Task: estimate the r²SCAN+U result for barium iron ruthenium oxide (Ba2FeRuO6) (Fm-3m).
Answer: barium electric field gradient (Vzz) 0.25 ×10²¹ V/m², Ba quadrupolar asymmetry parameter ηQ 0.00, magnitude of e²qQ/h at the Ba site 1.45 MHz, maximum barium nuclear quadrupole resonance (NQR) frequency 0.724 MHz, iron electric field gradient (Vzz) 0.25 ×10²¹ V/m² and Fe quadrupolar asymmetry parameter ηQ 0.00

Q: What does r²SCAN+U give for lithium plutonium fluoride (LiPuF6) (R-3)?
A: The lithium electric field gradient (Vzz) is -0.012 ×10²¹ V/m², the Li quadrupolar asymmetry parameter ηQ is 0.00, the magnitude of e²qQ/h at the Li site is 0.011 MHz, the maximum lithium nuclear quadrupole resonance (NQR) frequency is 0.006 MHz, the fluorine electric field gradient (Vzz) is 8.43 ×10²¹ V/m² and the F quadrupolar asymmetry parameter ηQ is 0.10.

Task: estimate the DFT (r2SCAN) result for hafnium tantalum carbide (HfTaC2) (R-3m).
Answer: hafnium electric field gradient (Vzz) 2.83 ×10²¹ V/m², Hf quadrupolar asymmetry parameter ηQ 0.00, magnitude of e²qQ/h at the Hf site 230 MHz, maximum hafnium nuclear quadrupole resonance (NQR) frequency 49.4 MHz, tantalum electric field gradient (Vzz) -5.03 ×10²¹ V/m² and Ta quadrupolar asymmetry parameter ηQ 0.00

Q: What does DFT (r2SCAN) give for the Sr-Rh-Cu compound SrRhCu (Imma)?
A: The strontium electric field gradient (Vzz) is -0.82 ×10²¹ V/m², the Sr quadrupolar asymmetry parameter ηQ is 0.37, the magnitude of e²qQ/h at the Sr site is 6.04 MHz, the maximum strontium nuclear quadrupole resonance (NQR) frequency is 0.995 MHz, the rhodium electric field gradient (Vzz) is -8.14 ×10²¹ V/m² and the Rh quadrupolar asymmetry parameter ηQ is 0.18.

Q: What does r²SCAN+rVV10 give for sodium calcium cerium selenide (Na2CaCeSe4) (P2/m)?
A: The calcium electric field gradient (Vzz) is 0.67 ×10²¹ V/m², the Ca quadrupolar asymmetry parameter ηQ is 0.11, the magnitude of e²qQ/h at the Ca site is 0.656 MHz, the maximum calcium nuclear quadrupole resonance (NQR) frequency is 0.140 MHz, the cerium electric field gradient (Vzz) is -6.80 ×10²¹ V/m² and the Ce quadrupolar asymmetry parameter ηQ is 0.91.

Task: estimate the r²SCAN+rVV10 result for strontium iron phosphide (SrFeP) (P4/nmm).
Answer: strontium electric field gradient (Vzz) -3.78 ×10²¹ V/m², Sr quadrupolar asymmetry parameter ηQ 0.12, magnitude of e²qQ/h at the Sr site 27.9 MHz, maximum strontium nuclear quadrupole resonance (NQR) frequency 4.64 MHz, iron electric field gradient (Vzz) -0.31 ×10²¹ V/m² and Fe quadrupolar asymmetry parameter ηQ 0.98

Q: What does DFT (r2SCAN) give for BaYPd2In4 (Amm2)?
A: The barium electric field gradient (Vzz) is -3.15 ×10²¹ V/m², the Ba quadrupolar asymmetry parameter ηQ is 0.93, the magnitude of e²qQ/h at the Ba site is 18.0 MHz, the maximum barium nuclear quadrupole resonance (NQR) frequency is 10.2 MHz, the yttrium electric field gradient (Vzz) is 8.34 ×10²¹ V/m² and the Y quadrupolar asymmetry parameter ηQ is 0.71.

Task: estimate the DFT (r2SCAN) result for the Ca-La compound Ca2La (Cmcm).
Answer: lanthanum electric field gradient (Vzz) -6.64 ×10²¹ V/m², La quadrupolar asymmetry parameter ηQ 0.57, magnitude of e²qQ/h at the La site 33.1 MHz and maximum lanthanum nuclear quadrupole resonance (NQR) frequency 6.84 MHz

Q: What does DFT (r2SCAN) give for the La-Ga-Al compound LaGa2Al (Ama2)?
A: The lanthanum electric field gradient (Vzz) is -1.88 ×10²¹ V/m², the La quadrupolar asymmetry parameter ηQ is 0.56, the magnitude of e²qQ/h at the La site is 9.34 MHz, the maximum lanthanum nuclear quadrupole resonance (NQR) frequency is 1.94 MHz, the aluminum electric field gradient (Vzz) is -0.20 ×10²¹ V/m² and the Al quadrupolar asymmetry parameter ηQ is 0.86.

Task: estimate the DFT (r2SCAN) result for the Zr-Co-Rh compound Zr4Co3Rh (Pm).
Answer: rhodium electric field gradient (Vzz) -5.90 ×10²¹ V/m² and Rh quadrupolar asymmetry parameter ηQ 0.93

Q: What does DFT (r2SCAN) give for the Ca-Co-Sn compound Ca4CoSn8 (Pmm2)?
A: The cobalt electric field gradient (Vzz) is -2.59 ×10²¹ V/m², the Co quadrupolar asymmetry parameter ηQ is 0.36, the magnitude of e²qQ/h at the Co site is 26.3 MHz and the maximum cobalt nuclear quadrupole resonance (NQR) frequency is 5.57 MHz.

Task: estimate the DFT (r2SCAN) result for the Sr-Ag-In-Ga compound Sr2AgIn4Ga3 (P-4m2).
Answer: strontium electric field gradient (Vzz) -1.96 ×10²¹ V/m², Sr quadrupolar asymmetry parameter ηQ 0.78, magnitude of e²qQ/h at the Sr site 14.4 MHz, maximum strontium nuclear quadrupole resonance (NQR) frequency 2.28 MHz, silver electric field gradient (Vzz) -5.40 ×10²¹ V/m² and Ag quadrupolar asymmetry parameter ηQ 0.00

Q: What does DFT (r2SCAN) give for calcium magnesium scandium sulfide (CaMgSc4S8) (R3m)?
A: The calcium electric field gradient (Vzz) is 0.37 ×10²¹ V/m², the Ca quadrupolar asymmetry parameter ηQ is 0.00, the magnitude of e²qQ/h at the Ca site is 0.365 MHz, the maximum calcium nuclear quadrupole resonance (NQR) frequency is 0.078 MHz, the magnesium electric field gradient (Vzz) is -0.135 ×10²¹ V/m² and the Mg quadrupolar asymmetry parameter ηQ is 0.00.

Q: What does r²SCAN+rVV10 give for K8PaO6 (R-3)?
A: The oxygen electric field gradient (Vzz) is 0.65 ×10²¹ V/m², the O quadrupolar asymmetry parameter ηQ is 0.10, the magnitude of e²qQ/h at the O site is 0.403 MHz and the maximum oxygen nuclear quadrupole resonance (NQR) frequency is 0.121 MHz.

Q: What does DFT (r2SCAN) give for strontium nickel iridium germanide (Sr2NiIr3Ge4) (P-4m2)?
A: The strontium electric field gradient (Vzz) is 2.61 ×10²¹ V/m², the Sr quadrupolar asymmetry parameter ηQ is 0.50, the magnitude of e²qQ/h at the Sr site is 19.2 MHz, the maximum strontium nuclear quadrupole resonance (NQR) frequency is 3.14 MHz, the nickel electric field gradient (Vzz) is -2.35 ×10²¹ V/m² and the Ni quadrupolar asymmetry parameter ηQ is 0.00.

Task: estimate the DFT (r2SCAN) result for sodium lanthanum beryllium hydride (NaLaBe2H8) (P-3).
Answer: sodium electric field gradient (Vzz) -1.24 ×10²¹ V/m², Na quadrupolar asymmetry parameter ηQ 0.00, magnitude of e²qQ/h at the Na site 3.11 MHz, maximum sodium nuclear quadrupole resonance (NQR) frequency 1.56 MHz, lanthanum electric field gradient (Vzz) -8.82 ×10²¹ V/m² and La quadrupolar asymmetry parameter ηQ 0.00